With r²SCAN, we obtain for TlHgVO5 [No. 15] an EFG V_zz (Tl) of -32.0 ×10²¹ V/m², an EFG V_zz (Hg) of 37.6 ×10²¹ V/m², a η_Q(Hg) of 0.98, a size of the Hg NMR quadrupolar coupling C_Q of 352 MHz and a highest pure quadrupole resonance frequency of mercury of 203 MHz.

Calculations on La3CoBi [No. 221] with r2SCAN+rVV10 yield an EFG V_zz (La) of 7.56 ×10²¹ V/m², a size of the La NMR quadrupolar coupling C_Q of 37.7 MHz and a highest pure quadrupole resonance frequency of lanthanum of 8.07 MHz.

With r²SCAN, we obtain for NiIrSi2 [Pmc21] an EFG V_zz (Ir) of 18.4 ×10²¹ V/m² and a η_Q(Ir) of 0.25.

With r²SCAN, we obtain for TaNb2Ir3 [No. 123] an EFG V_zz (Ta) of 0.75 ×10²¹ V/m², a size of the Ta NMR quadrupolar coupling C_Q of 57.8 MHz and a highest pure quadrupole resonance frequency of tantalum of 12.4 MHz.

Calculations on Sc4IrAu2 [No. 166] with r²SCAN yield an EFG V_zz (Ir) of 2.53 ×10²¹ V/m², a η_Q(Ir) of 0.00, a size of the Ir NMR quadrupolar coupling C_Q of 49.9 MHz, a highest pure quadrupole resonance frequency of iridium of 24.9 MHz, an EFG V_zz (Au) of -1.39 ×10²¹ V/m² and a η_Q(Au) of 0.00.

Calculations on PtAgIn4 [No. 123] with r²SCAN yield an EFG V_zz (Pt) of 3.09 ×10²¹ V/m² and a η_Q(Pt) of 0.00.

Calculations on Bi4AuTe7 [P-3m1] with r2SCAN+rVV10 yield an EFG V_zz (Au) of 3.27 ×10²¹ V/m², a η_Q(Au) of 0.00, a size of the Au NMR quadrupolar coupling C_Q of 43.3 MHz and a highest pure quadrupole resonance frequency of gold of 21.6 MHz.

With r²SCAN, we obtain for CaNiAuSi2 [No. 119] an EFG V_zz (Si) of -1.11 ×10²¹ V/m² and a η_Q(Si) of 0.33.